Crystal & Symmetry & Theory & Result \\
\hline
tetragonal magnesium rhodium germanide (MgRhGe) & P4/nmm, tetragonal & DFT-r2SCAN & elastic constant C$_{11}$ 179 GPa; elastic constant C$_{12}$ 80.3 GPa; elastic constant C$_{13}$ 67.8 GPa; elastic constant C$_{33}$ 174 GPa; elastic constant C$_{44}$ 29.0 GPa; elastic constant C$_{66}$ 88.6 GPa \\
monoclinic cesium rubidium indium iodide (Cs$_3$Rb$_2$InI$_6$) & C2/m, monoclinic & r2SCAN+rVV10 & indium 5p occupation number per atom 0.9; iodine 5p occupation number per atom 5.7; I 5p-band center vs. VBM (occupied states) -1.37 eV \\
monoclinic Cu$_2$Au$_3$Al$_2$ intermetallic & C2/m, monoclinic & DFT-r2SCAN & L* (CIELAB colour) 85; CIE a* 1; colour coordinate b* 5; CIELAB chroma 5 \\
CsMnI3 & P63/mmc & r2SCAN+U+rVV10 & magnitude of the Mn spin magnetic moment with spin-orbit coupling 4.60 Bohr magnetons \\
tetragonal Zr$_3$CoRu$_2$ intermetallic & P4/mmm, tetragonal & DFT-r2SCAN & reflectance dip wavelength 460 nm; reflectance at the dip 49 % \\
orthorhombic cadmium palladium platinum oxide (CdPdPt$_2$O$_6$) & Cmmm, orthorhombic & DFT-r2SCAN & heat of formation -0.8 eV/atom \\
monoclinic rubidium calcium cadmium bromide (Rb$_2$CaCdBr$_6$) & P2$_1$/c, monoclinic & r2SCAN+rVV10 & formation energy relative to the convex hull 20 meV per atom; cohesive energy E$_c$ 3.23 eV/atom; ρ$_{calc}$ 4.06 g/cm³ \\
L10 NiCu & - & DFT-r2SCAN & ħω_p (intraband, unscreened) 6.39 eV; minimum Drude plasma frequency over polarization directions 6.13 eV; lowest plasmon excitation energy 4.84 eV; spectral width of the transmission window above the plasmon 0.00 eV; LSPR quality factor −ε′/ε″ (λ = 633 nm) 0.41; solar absorptance of an opaque sample 32 % \\